K3TbP2O8 (P2_1/m, monoclinic)
functional: HSE06 hybrid DFT
remark: 4f levels left out
calculated minimum direct energy gap: 7.05 eV

GeCl2·2H2O (P21/c)
functional: r²SCAN+rVV10
calculated minimum direct energy gap: 4.71 eV